Calculated properties

Formula  Space group  Case  Method  Remark  Result
free-standing TiO₂(110) thin film (rutile, P42/mnm, 2 cation layers)  -  pristine surface  LDA on r2SCAN+rVV10 geometries  not checked against measurements; these methods wrongly put other TiO2 phases below rutile  energy relative to the bulk rutile (P42/mnm) phase 392.2 meV per cation
the aqueous conversion of [ZnCl(OH)(H2O)2] (distorted tetrahedral, singlet) to [ZnCl(OH)(H2O)] (trigonal planar, singlet)  -  balanced by liquid water  PBE0-D3(BJ)/SMD//B3LYP-D4 with no outer waters  not checked against measurements  standard Gibbs energy change at 25 °C 21.6 kJ/mol
β-silicon nitride  -  Sn on the Si site, charge -1, spin 1/2, about Cs symmetry, nucleus: N with 3 Si at 1.74 to 1.77 Å, 3.03 Å from the atom with the most spin  PBEsol on HSE06 geometries  this charge is never the stable one  isotropic ¹⁴N hyperfine coupling a 2.48 MHz; axial ¹⁴N hyperfine coupling b (A∥ = a + 2b) 0.99 MHz; quadrupole coupling eQVzz/h of ¹⁴N -2.27 MHz; net spin on the atom (in its Voronoi cell) 0.042 electrons
breakdown of Ir(CH₂CHCH₂)₂(CH₂CHCH) already adsorbed on Al/Ir-terminated IrAl(110) into Ir(CH₂CHCH₂)₂* and CH₂CHCH*  -  -  harmonic transition-state theory on optB88-vdW//rev-vdW-DF2  the same calculation in rev-vdW-DF2 missed its lab check on barriers  log10 of the forward rate constant in s⁻¹ (200 °C) 8.2; log10 of the forward rate constant in s⁻¹ (300 °C) 9.1; log10 of the forward rate constant in s⁻¹ (400 °C) 9.7
surface reaction CH₃NHC* → CH₂NHC* + H* on the Ni-terminated δ-Ni₂Si(100) surface (axes b < a < c)  -  -  RPBE//rev-vdW-DF2  not checked against measurements  reaction energy (each species adsorbed separately) 0.76 eV
Si(100)-(2×1) with two Cl per dimer, one on each dimer atom  -  SiHCl3 adsorbed, in-plane cell area 1.18 nm²  HSE06-D3(BJ)//r2SCAN+rVV10  not checked against measurements  molecular adsorption energy (negative if bound) -0.33 eV
alpha-quartz silicon dioxide  P3₂21  Ir on the Si site, lowest-energy configuration for each charge state  DFT-r2SCAN  the supercell may bias an open shell's anisotropy; not checked against measurements  lowest principal value of the elastic dipole (positive if it expands the crystal) (charge -1, Fermi level at the valence band top) -4.7 eV; middle principal value of the elastic dipole (positive if it expands the crystal) (charge -1, Fermi level at the valence band top) 6.1 eV; highest principal value of the elastic dipole (positive if it expands the crystal) (charge -1, Fermi level at the valence band top) 9.2 eV
cyclo[CH₂CH₂CH₂CH₂CH₂CH₂CH₂CH] surface species on iridium (111)  -  -  optB88-vdW//rev-vdW-DF2  the same calculation in rev-vdW-DF2 missed its lab check  formation energy (against CH4(g) and H2(g)) 5.04 eV
gas-phase reaction Si(NC4H8)(OMe)3 → Si(OMe)3 + NC4H8  -  NC4H8: pyrrolidino  PBE0-D3(BJ)  not checked against measurements  bond dissociation enthalpy at 298 K 399.9 kJ/mol; reaction entropy at 298 K and 1 bar 194 J/(mol K)
copper cluster (n = 5) on a bare TiC(100) substrate  -  non-reacted adsorption configuration  r2SCAN+rVV10  this method missed its lab check  energy of the heaped or upright form less the flat-lying form -0.12 eV
reaction Ru(tmm)(CO)2* → Ru(CO)2* + tmm* on Ru/Si-terminated CsCl-type RuSi(110)  -  tmm: trimethylenemethane  RPBE//rev-vdW-DF2  this method puts whole depositions too far uphill  reaction energy (each species adsorbed separately) 0.11 eV
gaseous bis(cyclopentadienyl)dihydridotungsten (WCp2H2)  -  W atom (bonded to 2 H and 10 C), one molecule in free space  PBEsol ΔSCF on r2SCAN+rVV10 geometries  its lab check passed, but lacked some of these elements; its calibration, in a metal, may not carry over; less sure for a transition metal in a compound  core-level W 4f7/2 binding energy (from the vacuum level, calibrated to one measured line) 37.06 eV
the gas-phase dissociative ionization e⁻ + CuCl(CO) → CuCl + CO⁺ + 2 e⁻  -  -  CCSD(T)//ωB97X-D3(BJ)  not checked against measurements  thermochemical threshold energy at 0 K 15.89 eV
amorphous Ga2O3  -  Ga atom (neighbours O at 1.83, 1.87 and 1.91 Å; H at 1.54 Å; nearest metal Ga at 3.10 Å; 1.54 Å from the defect) at interstitial H (charge -1; as H on metal; nearest metals Ga at 1.5 Å, Ga at 1.9 Å, Ga at 2.9 Å, Ga at 3.2 Å and Ga at 3.3 Å)  DFT-r2SCAN  such values missed their lab check; a learned potential made the glass; usually not the lowest form at this charge  quadrupole coupling C_Q of ⁷¹Ga 25.6 MHz; field-gradient asymmetry η 0.49
aqueous-phase ligand substitution step [HfF₅(OH)]²⁻ + HF ⇄ [HfF₆]²⁻ + H₂O  -  -  DLPNO-CCSD(T)/CBS//B3LYP-D4 plus ωB97M-V/SMD solvation with no outer waters  not checked against measurements, and ωB97M-V/SMD's mean absolute error on binding constants is 8.1 log units  log10 of the equilibrium constant at 25 °C 11.6
C  Fd-3m  Co migration by the interstitial mechanism, path: the lowest for long-range travel, charge 0  DFT-r2SCAN  a rival form or path lies close; this method missed its lab check  migration volume (positive if pressure raises the barrier) -0.6 Å³; slope of the migration barrier with tensile biaxial strain in the (001) plane (minimum over orientations) 4 meV/%; slope of the migration barrier with tensile biaxial strain in the (001) plane (maximum over orientations) 62 meV/%; slope of the migration barrier with tensile strain under uniaxial stress along [110] (minimum over orientations) -240 meV/%; slope of the migration barrier with tensile strain under uniaxial stress along [110] (maximum over orientations) 245 meV/%
a-InGaZnO₄ (cooling rate 3 K/ps)  -  O atom (bonded to 1 In, 2 Ga and 1 Zn; 3.07 Å from the defect) at interstitial H (charge -1; as H on metal; nearest metals In at 1.8 Å, Ga at 1.9 Å, Ga at 2.5 Å, Ga at 2.8 Å and In at 3.8 Å)  HSE06 on r2SCAN geometries  such values missed their lab check; a learned potential made the glass; usually not the lowest form at this charge; includes a lasting rearrangement of the glass  quadrupole coupling C_Q of ¹⁷O -2.55 MHz
thermal ALD of MoSi₂ on the Si-terminated (112) face of MoSi₂ in its tetragonal structure (MoCl₄ pulse, then SiCl₄ pulse, then H₂ pulse)  -  doses: 10 Pa for 2 s then 100 Pa for 10 s then 100 Pa for 10 s, with 5 s purges  a mean-field microkinetic model on rev-vdW-DF2 (worse than guessing on published processes)  this model missed its lab check; some by-products' volatility is assumed; no growth of MoSi2; that may be false, as this functional puts deposition too far uphill  net Mo growth per cycle (100 °C) 0.00 atoms/nm²; net Si growth per cycle (100 °C) 0.00 atoms/nm²
cyclo[CH2CHCHCHCHCH] adsorbed on N/Ti-terminated TiN(100)  -  -  rev-vdW-DF2  -  net Bader charge on the adsorbate -0.58 e; work function change on adsorption (one adsorbate per 1.07 nm²) 0.17 eV; highest harmonic wavenumber of the adsorbate 3068 cm-1
one nickel atom on an unsupported 1T-phase PtSe₂ monolayer with one selenium vacancy on the upper side  -  -  RPBE on r2SCAN+rVV10 geometries  not checked against measurements  barrier to pass through the sheet from where it lands (from above) 1.37 eV
Ru  P63/mmc  adsorbed atomic Cl on the (0001) surface, unreconstructed, with the A step (close-packed, with a square microfacet), on the vicinal (01-19) surface with terraces 10.5 Å wide on average, between A and B steps in turn, one Cl per 8.1 Å of step, with Cl at the step, bonded to 2 Ru of the step's edge  DFT-PBEsol  not checked against measurements  energy relative to its best terrace site -0.25 eV
SiH2(NEt2)2 adsorbed on hydroxylated monoclinic ZrO2(-111), with 4.5 bridging OH per nm²  -  coverage 0.75 per nm², intact  r2SCAN+rVV10  not checked against measurements; a bond of the surface opens  adsorption energy (negative if bound) -1.81 eV
free pair of neutral strontium and rhodium atoms  -  lowest potential curve found, separated-atom asymptote set to zero  scalar-relativistic CCSD(T)  not checked against measurements  interaction energy (1 Å apart) 187.7 eV; interaction energy (1.1 Å apart) 114.5 eV; interaction energy (1.2 Å apart) 70.17 eV; interaction energy (1.3 Å apart) 42.73 eV; interaction energy (1.4 Å apart) 25.43 eV; interaction energy (1.5 Å apart) 14.49 eV
cubic rocksalt (B1) GaN with calcium and titanium substituting 25% and 25% of the cations, respectively  -  fully relaxed Ga₂₄Ca₁₂Ti₁₂N₄₈ supercell, one special quasi-random structure  r2SCAN+rVV10  this method missed its lab check  energy relative to the wurtzite phase 240.4 meV per formula unit
As_2O≡Ga• defect near the interface of Al₂O₃ on cation-ended In₀.₅Ga₀.₅As(001)  -  0.5 Å into the In0.5Ga0.5As from interface 2, the lower cation-terminated (001) face of In0.5Ga0.5As against Al2O3, total charge 0, reaction: Ga-H + H2O → Ga-OH + H2  RPBE  one path at one site in one model; an end point may not be fully relaxed; more than one step, with one saddle converged; not checked against measurements  forward barrier 0.63 eV
Zn(HO₂)₂(H₂O)₃(aq) + HO₂⁻ = Zn(HO₂)₃(H₂O)₂⁻ + H₂O  -  ligand, in any protonation state: peroxide  DLPNO-CCSD(T)/CBS//B3LYP-D4 plus ωB97M-V/SMD solvation with no outer waters  the same calculation in ωB97M-V/SMD missed its lab check; the method's mean absolute error on like measurements is 9.5 log units  log10 of the binding constant at 25 °C 7.9
splitting of chemisorbed Mo(NO) into a molybdenum adatom and adsorbed NO on Mo(110)  -  -  RPBE//rev-vdW-DF2  a ligand is bound by another atom than usual  activation barrier from the adsorbed reactant 0.51 eV
MnCl₂(OH)(H₂O)⁻ (aq)  -  tetrahedral, sextet  B3LYP-D4/C-PCM with no outer waters  -  O-H bond length of the most positive H 0.972 Å; zero-point energy 97.1 kJ/mol; coordination number of Mn 4
amorphous In-Zn-O with In:Zn = 1:3  -  O atom (bonded to 2 In and 2 Zn; 2.70 Å from the defect) (the higher in shift of 2 such) at interstitial H (charge -1; as a hydroxyl; nearest metals Zn at 2.2 Å, Zn at 2.3 Å, In at 2.5 Å, In at 2.6 Å and In at 2.6 Å)  DFT-r2SCAN  not checked against measurements; a learned potential made the glass; it may ionize in a larger cell; metals trap two of the electrons, and in HSE06 such forms are almost never as stable as charge +1; includes a lasting rearrangement of the glass; without the cell's charged background, about 0.2 eV higher per unit of positive charge; with the core hole its sign may differ  initial-state O 1s binding-energy shift (relative to its element's mean in the defect-free film) 0.10 eV; initial-state O 1s binding-energy shift (relative to the same atom without the defect) -0.22 eV
Rh(C2H5)Cl2 adsorbed on Al/Rh-terminated RhAl(110)  -  -  RPBE//rev-vdW-DF2  the same calculation in rev-vdW-DF2 missed its lab check  formation energy (against Rh(s), CH4(g), HCl(g) and H2(g)) 1.00 eV
a free-standing (100) film of 10 cation layers cut from rutile (P42/mnm) GeO2  -  bare  r2SCAN+rVV10  not checked against measurements  effective coordination number in cation layer 1 (counted from the surface, mean of both faces) 4.8; effective coordination number in cation layer 2 (counted from the surface, mean of both faces) 6.0; effective coordination number in cation layer 3 (counted from the surface, mean of both faces) 6.0; effective coordination number in cation layer 4 (counted from the surface, mean of both faces) 6.0; effective coordination number in cation layer 5 (counted from the surface, mean of both faces) 6.0
peroxide-type STH defect (q = +2) in a-InGaZnO (In/Ga/Zn = 1/1/2)  -  on atoms within a few angstroms of one oxygen site at the valence band top, originally bonded to gallium at 1.84 Å and zinc at 1.91 and 1.97 Å  DFT-HSE06  a learned potential made the glass; not checked against measurements, and a related check on crystals missed; one site in one model  transition level below conduction band (+2/0) 1.74 eV; transition level above valence band (+2/0) 0.66 eV